Simulation summary

formula & symmetry & case & theory & result \\
\hline
Ag6 Au1 Sn2 & C2/c, #15 & Vac$_\text{Ag}$[0] center, 8f site at (0.04, 0.13, 0.46), Ag-rich conditions & DFT (r2SCAN) & unrelaxed defect formation energy 0.48 eV; ΔM$_{net}$ 0.0 μB \\
lithium niobate-type zinc metagermanate & - & Vac$_\text{O}$[0] center, O-rich growth conditions & DFT (r2SCAN) & unrelaxed defect formation energy 5.08 eV; ΔM$_{net}$ 0.0 μB \\
α-GeSe & Pnma & neutral Se vacancy, Se-rich & r2SCAN+rVV10 & unrelaxed defect formation energy 2.90 eV; ΔM$_{net}$ 0.0 μB \\
BiNbO4 & Pnna & neutral O vacancy, site 8e at 0.08 0.1 0.91, O-rich & DFT (r2SCAN) & unrelaxed defect formation energy 4.91 eV; ΔM$_{net}$ 0.0 μB \\
Mg3 Se2 Te1 & Cc, #9 & Vac$_\text{Se}$[0] center, 4a site (0.39, 0.42, 0.13), Se-rich conditions & r2SCAN+rVV10 & unrelaxed defect formation energy 4.87 eV; ΔM$_{net}$ 0.0 μB \\
TiRu3O8 & Immm & neutral Ru vacancy, site 4f at 0.26 0.5 0, Ru-rich & DFT (r2SCAN) & unrelaxed defect formation energy 6.19 eV; ΔM$_{net}$ 0.3 μB \\
aluminum nitride (AlN) & - & Vac$_\text{Al}$[0] center, Al-rich growth conditions & DFT (r2SCAN) & unrelaxed defect formation energy 10.24 eV; ΔM$_{net}$ 3 μB \\
Ni1 P1 Ti1 & Pnma, #62 & Vac$_\text{Ti}$[0] center, Ti-rich growth conditions & DFT (r2SCAN) & unrelaxed defect formation energy 2.38 eV; ΔM$_{net}$ 0.0 μB \\
Sr4In2N & I41/amd & neutral In vacancy, In-rich & DFT (r2SCAN) & unrelaxed defect formation energy 2.15 eV \\
lanthanum nickel borocarbide (LaNi$_2$B$_2$C) & I4/mmm, #139 & Vac$_\text{B}$[0] center, B-rich growth conditions & DFT (r2SCAN) & unrelaxed defect formation energy 2.96 eV; ΔM$_{net}$ 0.0 μB \\
Ba2 F9 Zn2 & Pnma, #62 & Vac$_\text{Ba}$[0] center, Wyckoff position 4c at (0.04, 0.25, 0.22), Ba-rich limit & DFT (r2SCAN) & unrelaxed defect formation energy 14.37 eV; ΔM$_{net}$ 2 μB \\
cubic perovskite BaNbO$_3$ & - & Vac$_\text{Nb}$[0] center, Nb-rich growth conditions & DFT (r2SCAN) & unrelaxed defect formation energy 6.27 eV; ΔM$_{net}$ 0.0 μB \\
Rh1 Si1 Ti1 & Pnma, #62 & Vac$_\text{Ti}$[0] center, Ti-rich growth conditions & DFT (r2SCAN) & unrelaxed defect formation energy 3.63 eV; ΔM$_{net}$ 0.0 μB \\
Mo6Fe7 & R-3m & neutral Fe vacancy, site 3a at 0 0 0, Fe-rich & DFT (r2SCAN) & unrelaxed defect formation energy 2.44 eV; ΔM$_{net}$ 1.5 μB \\
BiO2 & C2/c & neutral Bi vacancy, site 4c at 0.25 0.25 0, Bi-rich & DFT (r2SCAN) & unrelaxed defect formation energy 11.78 eV; ΔM$_{net}$ 1 μB \\
Ga7 In1 Sb8 & F$\bar{4}$3m, #216 & Vac$_\text{Ga}$[0] center, Wyckoff position 24g (0.0, 0.25, 0.25), Ga-rich limit & r2SCAN+rVV10 & unrelaxed defect formation energy 2.65 eV \\
B2 ScAl & Pm-3m & neutral Al vacancy, Al-rich & DFT (r2SCAN) & unrelaxed defect formation energy 1.76 eV; ΔM$_{net}$ 0.0 μB \\
MgB4 & Pnma & neutral B vacancy, site 8d at 0.13 0.06 0.44, B-rich & DFT (r2SCAN) & unrelaxed defect formation energy 3.25 eV \\
Hf3Ni4Ge4 & Immm & neutral Hf vacancy, site 2a at 0 0 0, Hf-rich & DFT (r2SCAN) & unrelaxed defect formation energy 2.64 eV; ΔM$_{net}$ 0.0 μB \\
C3 Te2 Y6 & C2/m, #12 & Vac$_\text{C}$[0] center, Wyckoff position 4g (0, 0.33, 0), C-rich limit & DFT (r2SCAN) & unrelaxed defect formation energy 2.42 eV; ΔM$_{net}$ 0.4 μB \\
Ba1 P1 Te3 & P2$_1$/c, #14 & Vac$_\text{P}$[0] center, P-rich growth conditions & r2SCAN+rVV10 & unrelaxed defect formation energy 3.74 eV; ΔM$_{net}$ 1 μB \\
double perovskite UMgBa$_{2}$O$_{6}$ & - & neutral Mg vacancy (V$_{\mathrm{Mg}}$), Mg-rich & DFT (r2SCAN) & unrelaxed defect formation energy 10.05 eV; ΔM$_{net}$ 2 μB \\
chalcopyrite copper indium sulfide & - & Vac$_\text{In}$[0] center, In-rich growth conditions & DFT (r2SCAN) & unrelaxed defect formation energy 3.58 eV \\
low-temperature rhombohedral GaMo$_4$S$_8$ & - & Vac$_\text{Mo}$[0] center, 9b lattice site, (x, y, z) = (0.2, 0.8, 0.2), Mo-rich chemical potential limit & DFT (r2SCAN) & unrelaxed defect formation energy 3.52 eV; ΔM$_{net}$ 0.0 μB \\
melilite-type Sr$_2$CuSi$_2$O$_7$ & - & Vac$_\text{Si}$[0] center, Si-rich growth conditions & DFT (r2SCAN) & unrelaxed defect formation energy 14.68 eV; ΔM$_{net}$ 2 μB \\
orthorhombic indium molybdate & - & Vac$_\text{O}$[0] center, 8d (0.24, 0.33, 0.49), O-rich chemical potentials & DFT (r2SCAN) & unrelaxed defect formation energy 5.24 eV; ΔM$_{net}$ 0.0 μB \\
HfGeTe & P4/nmm & neutral Te vacancy, Te-rich & r2SCAN+rVV10 & unrelaxed defect formation energy 3.73 eV \\
dichromium carbide (Cr$_2$C) & Pnnm, #58 & Vac$_\text{C}$[0] center, C-rich growth conditions & DFT (r2SCAN) & unrelaxed defect formation energy 1.34 eV; ΔM$_{net}$ 0.0 μB \\
Al9 Co2 Sr1 & P6/mmm, #191 & Vac$_\text{Sr}$[0] center, Sr-rich growth conditions & DFT (r2SCAN) & unrelaxed defect formation energy 2.80 eV; ΔM$_{net}$ 0.0 μB \\
ThCr2Si2-type BaRu$_2$As$_2$ & I4/mmm, #139 & Vac$_\text{Ba}$[0] center, Ba-rich growth conditions & DFT (r2SCAN) & unrelaxed defect formation energy 3.44 eV; ΔM$_{net}$ 0.0 μB \\
Nb3 O6 Zr1 & R$\bar{3}$, #148 & Vac$_\text{Nb}$[0] center, Nb-rich growth conditions & DFT (r2SCAN) & unrelaxed defect formation energy 6.74 eV; ΔM$_{net}$ 1 μB \\
CuPS3 & P42/mnm & neutral S vacancy, site 4f at 0.21 0.21 0, S-rich & DFT (r2SCAN) & unrelaxed defect formation energy 1.64 eV; ΔM$_{net}$ 0.0 μB \\